Computed values

β-GaS in P63/mmc, +1.5% uniaxial strain along [11-20], other dimensions held by DFT (LDA) → calculated E_gap 1.39 eV [experiment: unstrained GaS (P63/mmc): band gap = 2.5 eV]